First-principles data

r2SCAN run on In2SnS [I-42d, No. 122], (110) facet (remark: on (110), next to In and Sn) finished: r²SCAN co-adsorption energy of adjacent H2 fragments = 0.02 eV
r2SCAN run on Zr4N [Cmce, No. 64], (010) facet (remark: on (010), next to Zr) finished: r²SCAN co-adsorption energy of adjacent H2 fragments = -2.14 eV
r2SCAN run on BaGaAlTe4 [P4/nbm, No. 125], (100) facet (remark: on (100), next to Ga and Te) finished: r²SCAN co-adsorption energy of adjacent H2 fragments = 0.94 eV
r2SCAN run on Cu2CdSiTeS3 [Cm, No. 8], (010) facet (remark: on (010), next to Cd, Cu and S) finished: r²SCAN co-adsorption energy of adjacent H2 fragments = 0.01 eV
r2SCAN run on LaMg6Ge2 [P-3m1, No. 164], (01-13) facet (remark: on (01−13), next to Ge, La and Mg) finished: r²SCAN co-adsorption energy of adjacent H2 fragments = 0.21 eV
r2SCAN run on In2Ta2NbSe6 [R32, No. 155], (0001) facet (remark: on (0001), next to In) finished: r²SCAN co-adsorption energy of adjacent H2 fragments = 0.94 eV
r2SCAN run on MnGa2 [P4/mmm, No. 123], (100) facet (remark: on (100), next to Mn) finished: r²SCAN co-adsorption energy of adjacent H2 fragments = -0.67 eV
r2SCAN run on Sc4CoRu3 [I4/mmm, No. 139], (100) facet (remark: on (100), next to Ru and Sc) finished: r²SCAN co-adsorption energy of adjacent H2 fragments = -2.31 eV
r2SCAN run on Hf3Si2 [P4/mbm, No. 127], (211) facet (remark: on (211), next to Hf) finished: r²SCAN co-adsorption energy of adjacent H2 fragments = -2.20 eV
r2SCAN run on Y3InN2 [P63/mmc], (10-10) surface (remark: on (10−10), next to In and Y) finished: r²SCAN co-adsorption energy of adjacent H2 fragments = -0.90 eV
r2SCAN run on Zr6AlO [R-3, No. 148], (3-2-12) facet (remark: on (3−2−12), next to Al and Zr) finished: r²SCAN co-adsorption energy of adjacent H2 fragments = -1.39 eV
r2SCAN run on Ag2Al13 [P-1, No. 2], (-113) facet (remark: on (−113), next to Al) finished: r²SCAN co-adsorption energy of adjacent H2 fragments = 0.49 eV
r2SCAN run on LaVO4 [I41/a, No. 88], (001) facet (remark: on (001), nearest to O and V) finished: r²SCAN co-adsorption energy of adjacent H2 fragments = 0.85 eV
r2SCAN run on perovskite CeVO3 [Pnma, No. 62], (100) facet (remark: on (100), next to Ce, O and V) finished: r²SCAN co-adsorption energy of adjacent H2 fragments = -0.46 eV
r2SCAN run on Mg4PtCu [I422], (110) surface (remark: on the first side of (110), next to Cu and Pt) finished: r²SCAN co-adsorption energy of adjacent H2 fragments = -0.55 eV
r2SCAN run on CaNi3 [R-3m, No. 166], (0001) facet (remark: on (0001), next to Ca and Ni) finished: r²SCAN co-adsorption energy of adjacent H2 fragments = -1.25 eV